Within DFT-HSE06, copper zinc gallium sulfide (CuZn2GaS4) (I-42m) is found to have a high-frequency dielectric constant of 5.63, a frequency of the lowest-lying optic mode at the zone centre of 86 cm-1 and a highest Γ-point phonon frequency including LO–TO splitting of 383 cm-1.
wollastonite-type CaGeO3 was studied in DFT-r2SCAN, where its high-frequency dielectric constant equals 2.96, its wavenumber of the softest optical phonon equals 65 cm-1, its highest Γ-point phonon frequency including LO–TO splitting equals 943 cm-1 and its inverse effective dielectric constant (1/ε∞ − 1/ε_0) equals 0.207.
Within r²SCANh, radium strontium zirconium oxide (RaSr3Zr4O12) (I4mm) is found to have a high-frequency dielectric constant of 4.11, a frequency of the lowest-lying optic mode at the zone centre of -92 cm-1 and a highest Γ-point phonon frequency including LO–TO splitting of 797 cm-1.
Within HSE06, on the structure from r²SCAN+rVV10, barium iron fluoride (BaFeF4) (Cmc2_1) is found to have a high-frequency dielectric constant of 2.40.